Computed values

At the r2SCAN with HSE06 band edges level, Ti on the Bi site in alpha-bismuth tetratitanate (at the defect's most favorable μ limit) (remark: further charges may be stable) shows a defect formation energy of the +1 charge state for E_F at the valence band edge of -0.52 eV.

At the r²SCAN level, Pt3Pa (P63/mmc, No. 194) shows a zz component of the Pt electric-field-gradient tensor in its principal axis system of 24.9 ×10²¹ V/m² and an asymmetry parameter of the electric field gradient at Pt of 0.32.

According to r2SCAN+rVV10, PtTa2Te6 (C2/m, No. 12) has a zz component of the Pt electric-field-gradient tensor in its principal axis system of 7.52 ×10²¹ V/m² and an asymmetry parameter of the electric field gradient at Pt of 0.79.

According to r2SCAN+rVV10, the LiOH (001)/Cu3TaS4 (100) interface has a work of separation of 0.32 J m-2 and a potential step due to the interface dipole of -2.84 eV.

At the r²SCAN level, Ba2CoN2 (I4/mmm) shows a separation of the two highest valence bands in the VBM spin channel of 0.00 eV.

According to r2SCAN+rVV10, IrMgBa2 (R3m, No. 160) has an enthalpy of formation of -0.16 eV atom⁻¹.

At the r2SCAN + spin-orbit coupling level, CrPd4Au (Pmmm) shows a Cr orbital magnetic moment (spin quantization axis along a) of 0.037 Bohr magnetons and a Cr orbital moment for magnetization along the b axis of 0.019 Bohr magnetons.

According to HSE06 + spin-orbit coupling, CdBeTe2 (Pmn21) has an intrinsic carrier concentration n_i at T = 900 K of 8.2e+13 cm^-3.

At the r2SCAN + spin-orbit coupling level, Nb6FeP2 (P-62m) shows a magnetocrystalline anisotropy K of 0.17 MJ/m³ and a MAE of 0.15 meV per magnetic atom.

At the r²SCAN level, IrCo3Hf4 (R-3m, No. 166) shows a zz component of the Ir electric-field-gradient tensor in its principal axis system of -2.10 ×10²¹ V/m², an asymmetry parameter of the electric field gradient at Ir of 0.00, an Ir quadrupolar coupling magnitude of 41.4 MHz and a highest pure quadrupole resonance frequency of iridium of 20.7 MHz.

At the r²SCAN level, Mg2IrAg2 (I4/mmm) shows an Ir quadrupolar coupling magnitude of 211 MHz and a highest pure quadrupole resonance frequency of iridium of 106 MHz.

According to r2SCAN+rVV10, GeNbSe4 (P21, No. 4) has a shortest Se–Se bond length of 2.29 Å, a nearest-neighbour bond length d(Ge–Se) of 2.42 Å and a nearest-neighbour bond length d(Nb–Se) of 2.62 Å.

At the r2SCAN + spin-orbit coupling level, NbV4Cr5 (P4/mmm) shows a magnetocrystalline anisotropy K of -0.14 MJ/m³.

At the r²SCAN level, Na2SiO3 (Cmc21) (remark: signs depend on the cell's orientation) shows a linear electro-optic coefficient r33 of -0.36 pm/V and a linear electro-optic coefficient r23 of 0.19 pm/V.

According to r2SCAN shifted to the HSE06 gap, VFeTlS3 (P21/m, No. 11) has a refractive index n at 12° from [100] (λ = 589 nm) of 3.00, an index of refraction at 589 nm for light polarized 12° from the c-axis of 3.90 and a refractive index for 589 nm light polarised parallel to the b-axis of 3.84.

At the r2SCAN + spin-orbit coupling level, Ni14FeAs (P4/mmm, No. 123) shows an orbital moment of Fe for c-axis magnetisation of 0.055 Bohr magnetons and a Fe orbital magnetic moment (spin quantization axis along a) of 0.054 Bohr magnetons.

According to r2SCAN with HSE06 band edges, N on O's site in LaZnPO (P4/nmm) (in the growth that favours it most) has a formation energy with the Fermi level at midgap of 0.99 eV.

According to r²SCAN, ScZr2Zn (P4mm) has a number of electrons outside the atoms per formula unit of 0.12.

At the r2SCAN+U level, Ba2FeOsO6 (R-3m) shows a zz component of the Fe electric-field-gradient tensor in its principal axis system of -0.162 ×10²¹ V/m².

At the r2SCAN+rVV10 level, C3H4LiN7O (P-1) (at 300 K) shows a median mean free path (MFP) of heat-conducting phonons of 17 nm, a median v_g (heat carriers) of 2.9 km s⁻¹ and a median phonon scattering time for heat-carrying modes of 5.3 ps.

According to r²SCAN, Ir5FeSc6 (Immm, No. 71) has a bulk resistivity times mean free path along the axis where the product is largest of 42.6 ×10⁻¹⁶ Ω m².

At the r²SCAN level, PbOs2Ce6 (C2/m, No. 12) shows a zz component of the Os electric-field-gradient tensor in its principal axis system of 43.6 ×10²¹ V/m², an asymmetry parameter of the electric field gradient at Os of 0.08, an Os quadrupolar coupling magnitude of 906 MHz, a highest pure quadrupole resonance frequency of osmium of 453 MHz and an asymmetry parameter of the electric field gradient at Pb of 0.42.

At the r2SCAN + spin-orbit coupling level, MnNiZn (Imm2) shows a Mn orbital magnetic moment (spin quantization axis along a) of 0.014 Bohr magnetons and a Mn orbital moment for magnetization along the b axis of 0.014 Bohr magnetons.

According to r2SCAN + spin-orbit coupling, CuCo (R-3m, No. 166) has a magnetocrystalline anisotropy K of 0.13 MJ/m³ and a MAE of 0.018 meV per magnetic atom.

According to HSE, VAuS2 (P63/mmc, No. 194) has a calculated smallest direct gap of 0.51 eV.

At the r²SCAN level, bismuth indate (R3c, No. 161) shows a per-axis rms displacement of Bi atoms from equilibrium at 298 K of 0.086 Å, a per-axis rms displacement of In atoms from equilibrium at 298 K of 0.076 Å and a per-axis rms displacement of O atoms from equilibrium at 298 K of 0.094 Å.

According to r²SCAN, NbTa10 (C2/m, No. 12) has a bandwidth of hyperbolic dispersion of 0.00 eV.

At the r²SCAN level, AuIr2Ba8 (C2/m, No. 12) shows a zz component of the Ir electric-field-gradient tensor in its principal axis system of -11.3 ×10²¹ V/m², an asymmetry parameter of the electric field gradient at Ir of 0.33, an Ir quadrupolar coupling magnitude of 222 MHz, a highest pure quadrupole resonance frequency of iridium of 113 MHz, a zz component of the Au electric-field-gradient tensor in its principal axis system of 7.85 ×10²¹ V/m² and an asymmetry parameter of the electric field gradient at Au of 0.30.

According to r²SCAN, Al2AuTi2 (P4/mbm, No. 127) has a zz component of the Au electric-field-gradient tensor in its principal axis system of -0.04 ×10²¹ V/m².

According to r2SCAN with HSE06 band edges, W on Ta's site in Sr2CoTaO6 (Fm-3m) (in the growth that favours it most) (remark: further charges may be stable) has a formation energy with the Fermi level at midgap of -0.13 eV.

According to r2SCAN with HSE06 band edges, Mn incorporated on the Pd sublattice in Pd2La2O5 (P42/m, No. 84) (at the defect's most favorable μ limit) has a defect formation energy of the +2 charge state for E_F at the valence band edge of -0.18 eV and a defect formation energy of the +1 charge state for E_F at the valence band edge of -0.42 eV.

According to r2SCAN + spin-orbit coupling, dicobalt nitride (Pbcn, No. 60) has a magnetocrystalline anisotropy K of 0.54 MJ/m³ and a MAE of 0.046 meV per magnetic atom.